Within r2SCAN, Ag3Ba4CuSb4Sr4 in No. 215 is found to have a ΔEf of -0.78 eV atom⁻¹. HfTiSe4 in P2/m was studied in r2SCAN, where its DOS near EF (about ±0.4 eV) equals 0.186 states/eV per atom. Within vdW-DF3-opt1, the (100) surface of LaRhPtAl2 in P4/nmm (8.7 Å film) (remark: doubtful: it includes the strain energy of another functional's geometry) is found to have a surface formation energy of 1.58 J/m2. Within BLYP, a (010)-oriented surface of AuGaTe3 in No. 2 (12.8 Å film) is found to have an EA of 4.22 eV.